{"formula": "theta-tantalum nitride", "sg": "P-6m2", "xc": "HSE06 + SOC", "undoped conductivity over relaxation time (a, 300 K) [×10¹⁸ per Ω m s]": 3.2, "undoped conductivity over relaxation time (a, 600 K) [×10¹⁸ per Ω m s]": 5.4, "undoped conductivity over relaxation time (a, 900 K) [×10¹⁸ per Ω m s]": 8.7, "undoped conductivity over relaxation time (c, 300 K) [×10¹⁸ per Ω m s]": 3.4, "undoped conductivity over relaxation time (c, 600 K) [×10¹⁸ per Ω m s]": 5.3, "undoped conductivity over relaxation time (c, 900 K) [×10¹⁸ per Ω m s]": 7.8}
{"formula": "SrSn4Se8", "sg": "R-3m", "case": "at 300 K", "xc": "r2SCAN+rVV10", "median speed (heat carriers along the best direction) [km/s]": 1.2, "median lifetime (heat carriers along the best direction) [ps]": 7.8}
{"formula": "Sr2ZnSbP", "sg": "Cmc21", "case": "conduction electrons", "xc": "HSE06 + SOC", "Seebeck coefficient at 900 K (doping 1e+18 per cm³) [μV/K]": -59, "Seebeck coefficient at 900 K (doping 1e+19 per cm³) [μV/K]": -376, "Seebeck coefficient at 900 K (doping 1e+20 per cm³) [μV/K]": -204, "Seebeck coefficient at 900 K (doping 1e+21 per cm³) [μV/K]": -54}
{"formula": "MgAl2Te3Se", "sg": "P1", "case": "conduction electrons", "xc": "r2SCAN + SOC", "Seebeck coefficient at 900 K (doping 1e+18 per cm³) [μV/K]": -639, "Seebeck coefficient at 900 K (doping 1e+19 per cm³) [μV/K]": -443, "Seebeck coefficient at 900 K (doping 1e+20 per cm³) [μV/K]": -262, "Seebeck coefficient at 900 K (doping 1e+21 per cm³) [μV/K]": -122}
{"formula": "SrGe4O9", "sg": "P321", "xc": "r²SCAN", "highest polar longitudinal frequency [cm-1]": 920}
{"formula": "SrIr2B2", "sg": "Fddd", "xc": "r²SCAN", "mean on site force constant (Sr) [N/m]": 97, "mean on site force constant (Ir) [N/m]": 305, "mean on site force constant (B) [N/m]": 193}
{"formula": "CaGe2O5", "sg": "Pbam", "case": "at 600 K", "xc": "r²SCAN", "lattice thermal conductivity within one 100 nm grain (a) [W/(m K)]": 2.8, "lattice thermal conductivity within one 100 nm grain (b) [W/(m K)]": 4.6, "lattice thermal conductivity within one 100 nm grain (c) [W/(m K)]": 4.6}
{"formula": "Bi2NiGaO6", "sg": "R3", "xc": "r2SCAN+U", "rms displacement along one axis at 298 K (Bi) [Å]": 0.074, "rms displacement along one axis at 298 K (Ni) [Å]": 0.071, "rms displacement along one axis at 298 K (Ga) [Å]": 0.070, "rms displacement along one axis at 298 K (O) [Å]": 0.084}
{"formula": "BaZrN2", "sg": "P4/nmm", "xc": "r²SCAN", "electron Frohlich coupling": 1.37, "electron polaron binding [meV]": 67, "electron polaron mass [m_e]": 0.52, "hole Frohlich coupling": 1.80, "hole polaron binding [meV]": 89, "hole polaron mass [m_e]": 1.0}
{"formula": "NiPtF6", "sg": "R-3", "case": "600 K", "xc": "r2SCAN+U", "frequency below which heat is carried in 100 nm grains (50%) [cm-1]": 68, "frequency below which heat is carried in 100 nm grains (90%) [cm-1]": 185}
{"formula": "BaTa2O3(PO4)2", "sg": "R-3m", "case": "conduction electrons", "xc": "r2SCAN + SOC", "Seebeck coefficient at 600 K (doping 1e+18 per cm³) [μV/K]": -625, "Seebeck coefficient at 600 K (doping 1e+19 per cm³) [μV/K]": -428, "Seebeck coefficient at 600 K (doping 1e+20 per cm³) [μV/K]": -242, "Seebeck coefficient at 600 K (doping 1e+21 per cm³) [μV/K]": -141}
{"formula": "K3BiO4", "sg": "P-1", "xc": "r²SCAN", "energy above hull [meV/atom]": 0.0, "cohesive energy [eV/atom]": 3.46, "density [g/cm³]": 4.28, "formation energy with spin-orbit coupling [eV/atom]": -1.383}
{"formula": "LiMn3(HSeO3)6(SeO3)2", "sg": "R-3", "case": "at 300 K", "xc": "r2SCAN+U", "lattice thermal conductivity within one 100 nm grain (a) [W/(m K)]": 1.2, "lattice thermal conductivity within one 100 nm grain (b) [W/(m K)]": 1.2, "lattice thermal conductivity within one 100 nm grain (c) [W/(m K)]": 1.0}
{"formula": "tungsten oxytetrabromide (WOBr4)", "sg": "I4", "xc": "r2SCAN+rVV10 and r2SCAN", "largest shear thickness coupling k2 [%]": 7.1, "largest clamped film e31f [C/m²]": 0.31, "largest harvesting figure [GPa]": 1.1}
{"formula": "WMo2O6", "sg": "P42/mnm", "xc": "r2SCAN+U", "rms displacement along one axis at 0 K (W) [Å]": 0.026, "rms displacement along one axis at 0 K (Mo) [Å]": 0.031, "rms displacement along one axis at 0 K (O) [Å]": 0.054}
{"formula": "Ba3PdAl10O20", "sg": "C2/m", "case": "conduction electrons", "xc": "HSE06 + SOC", "remark": "The electrons are so heavy that they may hop rather than move in bands, which the calculation assumes", "Seebeck coefficient at 300 K (doping 1e+18 per cm³) [μV/K]": -733, "Seebeck coefficient at 300 K (doping 1e+19 per cm³) [μV/K]": -535, "Seebeck coefficient at 300 K (doping 1e+20 per cm³) [μV/K]": -335, "Seebeck coefficient at 300 K (doping 1e+21 per cm³) [μV/K]": -120}